With DFT-PBEsol, we obtain for the band of the bend of OH bonded to Si (mixed with the Si-O stretch of OH bonded to Si; motion of the slab's own bonds; the lower in wavenumber of 2 such; one mode per cell) at the reacting site after the step O-H* + Hf(MeCp)2Me(OMe) → O-Hf(MeCp)Me(OMe)* + MeCpH on SiO2(101) (α-cristobalite, 4.9 single silanols/nm²) (cell covering 1.6 square nanometres) (remark: not checked against measurements; the product may have lower forms) an IIR per cell (E ⊥ surface) of 1.7 km/mol.
With r²SCAN+rVV10, we obtain for initially bare Pd(111), after adsorbing 3.8 Cl per nm² (0.79 nm² cell) (remark: its electronic state is in doubt; r2SCAN+rVV10's magnetism here may be an artefact) a ⟨q_Bader⟩ before modification, surface Pd sites taking up 1 added Cl of -0.04 e, an average Bader charge on surface Pd atoms with 1 added Cl, after surface modification of 0.11 e, a starting mean length of the surviving Pd–Pd back bonds at surface Pd to which 1 added Cl will be bonded of 2.754 Å and a mean d(Pd–Pd) of intact back bonds, post-modification, surface Pd with 1 added Cl of 2.753 Å.
With r²SCAN with semicore states, we obtain for an O atom (bonded to 4 Zn at 1.89 to 2.02 Å) in a-InZnO (In:Zn = 1:3) (melt-quench model no. 6, without defects) (remark: such values missed their lab check; a learned potential made the glass) a ¹⁷O NMR quadrupolar coupling parameter C_Q of -2.62 MHz.
Calculations on V_O–N complex near the a-Al2O3/a-InGa3Zn2O8 interface (in the amorphous InGa3Zn2O8, 0.8 Å away from interface 2) with DFT-r2SCAN (remark: one site in one model; the glass itself may hold the carrier; the passivant doesn't stay bonded at the defect; includes a wider rearrangement of the stack; an unsure charge correction; the same calculation in HSE06 missed its lab check) yield a (+5/+4) charge transition level above the a-InGa3Zn2O8 VBM of 0.89 eV and a (+4/+1) charge transition level above the a-InGa3Zn2O8 VBM of 0.99 eV.
Calculations on a Ca substitutional on Al paired with an O vacancy defect (Ca_{Al}–Vac_{O}) in corundum (aluminum oxide) (charge 0, spin 1/2, about C1 symmetry, nucleus: O with 4 Al at 1.87 to 2.04 Å, 1.95 Å from the atom with the most spin) with DFT-HSE06 yield a spin-up minus spin-down p occupation in the atom's PAW sphere of 0.019 electrons.
Calculations on the reaction NH* + O* → OH* + N* on Pt(111) with rev-vdW-DF2 yield a stretched N-H bond length in the TS geometry (bond breaking) of 1.23 Å, a TS H···O distance (bond formation) of 1.35 Å, a modulus of the imaginary harmonic frequency of the transition structure on a rigid slab of 1450 cm-1, a net Bader charge on the adsorbate in the activated complex of -1.04 e and a ZPE difference between transition state and initial state of -0.14 eV.
With r²SCAN on HSE06 geometries, we obtain for an Al substitutional on Hf paired with a Sc substitutional on Hf (Al_{Hf}–Sc_{Hf}) in HfO2 (hafnia) [#29] (charge -1, spin 1/2, about C1 symmetry, nucleus: Al with 6 O at 1.91 to 2.03 Å, part of the defect, 1.91 Å from the atom with the most spin) (remark: this charge is never the stable one; the electron may be partly the host's own) a ²⁷Al quadrupolar coupling constant of -4.19 MHz and a spin-up minus spin-down electron count in the atom's Voronoi cell of -0.009 electrons.
Calculations on gaseous RhH(C2H4)2(acac)F (acac: acetylacetonate) with ωB97X-D3(BJ) yield a dipole moment of 4.37 D.
With rev-vdW-DF2//r²SCAN+rVV10, we obtain for the ligand transfer F* + AlCl(CH3)2 → CH3* + AlFCl(CH3), which hands CH3 to a top In atom (originally bonded to 3 O and 3 F; already with 1 CH3 in place of as many F) on fluorinated In2O3(111) surface of the bixbyite phase at a F coverage of 3.4 nm⁻² (simulation cell with a 1.78 nm² cross-section parallel to the surface) (remark: not checked against measurements; the ligand ends on another atom) a reaction energy from the separated reactants to the separated products of -0.40 eV.
With RPBE on r²SCAN+rVV10 geometries, we obtain for a shorted capacitor of polar (Pca21) HfO2 (001) between W(110) electrodes (8 cation planes thick, bcc W strained to fit the film, abrupt single-domain model, polarization counted from cubic fluorite, with 1/2 O added and 1/2 H added for each outermost cation at its top interface) (remark: not checked against measurements) a polarisation-induced change in mean electron barrier Δφn (both interfaces, up state minus down state) of -0.24 eV and an energy of the up-polarized state relative to the down-polarized state of 0.13 J/m2.
With DFT-r2SCAN, we obtain for an ordered alloy formed by replacing 1 out of every 8 In atoms with Al in InP (indium(III) phosphide) [#216] (neutral In7AlP8 supercell, space group F-43m, uniaxial tension along [111], all other stress components relaxed) a length of the most stretched Al–P bond at 0% tensile strain of 2.419 Å, a length of the most stretched Al–P bond at 1% tensile strain of 2.434 Å, a length of the most stretched Al–P bond at 2.5% tensile strain of 2.458 Å, a length of the most stretched Al–P bond at 5% tensile strain of 2.503 Å, a length of the most stretched Al–P bond at 7.5% tensile strain of 2.559 Å and a length of the most stretched Al–P bond at 10% tensile strain of 2.625 Å.
Calculations on the reaction N2H4(g) + C2H5* → N2H3* + C2H6(g) (exchange with a surface group; the molecule's H atom bonds to the surface group's C atom, and the rest of the molecule stays on the surface) at a surface Al atom on otherwise hydrogen-covered AlN(0001) surface (H on three top atoms in four, a neighbouring Al bears H, 1.00 nm² cell) with r²SCAN+rVV10 (remark: its k-points omit Γ, so the gap may be too wide; the surface rearranged as it relaxed) yield an energy of the slab's highest occupied state with respect to vacuum prior to reaction of -7.32 eV, a lowest unoccupied energy level of the starting slab with respect to vacuum of -3.37 eV and an E_HOMO − E_vac of the slab after the reaction step with any gaseous product removed of -6.50 eV.
With DFT-PBEsol, we obtain for the band of the antisymmetric C-H stretch of CH3 bonded to Si (6 modes per cell) at the reacting site after the step SiMe3(NMe2) → SiMe3* + NMe2* on pristine m-ZrO2(-111) surface (cell covering 1.3 square nanometres) (remark: not checked against measurements; the product may have lower forms; rough, from few k-points) an IR intensity per cell summed over both in-plane directions of 41 km/mol.
With DFT-r2SCAN, we obtain for an O atom (bonded to 2 In and 1 Ga; 3.04 Å from the defect) at interstitial H (charge -1; as a hydroxyl; nearest metals Ga at 2.6 Å, Ga at 2.6 Å, In at 2.6 Å, Ga at 2.6 Å and In at 2.7 Å) in amorphous In-Ga-Zn oxide (In:Ga:Zn = 3:2:1) (remark: not checked against measurements; a learned potential made the glass; it may ionize in a larger cell; metals trap two of the electrons, and in HSE06 such forms are almost never as stable as charge +1; without the cell's charged background, about 0.2 eV higher per unit of positive charge; with the core hole its sign may differ) an initial-state O 1s binding energy relative to the average for oxygen in the defect-free film of -0.14 eV and a ΔEB(O 1s, initial state) with respect to the same site in the defect-free cell of -0.22 eV.
With DFT-r2SCAN, we obtain for an O atom (of a hydroxyl; neighbours Zn at 1.98 Å (which has 4 O), Zn at 2.02 Å (4 O), Zn at 2.03 Å (4 O); H at 1.008 Å; 1.01 Å from the defect) at interstitial H (charge +1; as a hydroxyl; nearest metals Zn at 2.4 Å, Zn at 2.5 Å, Zn at 2.5 Å, Zn at 2.6 Å and Zn at 2.6 Å) in a-GaZnO (Ga:Zn = 1:5) (remark: such values missed their lab check; a learned potential made the glass) a ¹⁷O NMR quadrupolar coupling parameter C_Q of -4.04 MHz and an EFG asymmetry parameter η of 0.76.
With rev-vdW-DF2//r²SCAN+rVV10, we obtain for acetic acid adsorbed on a free monolayer of MoSe2 (coverage 0.66 per nm², intact) (remark: not checked against measurements) a ΔE_ads (negative means binding) of -0.27 eV.